DFT-r2SCAN predicts that Na2SrAsH in P4/mmm has an electron density of states mass of 0.76 m_e, an effective density of conduction states at 300 K of 1.7e+19 per cm³, a distance to the next conduction band of 0.00 eV, a hole mass of 0.47 m_e, a hole density of states mass of 1.2 m_e and an effective density of valence states at 300 K of 3.3e+19 per cm³.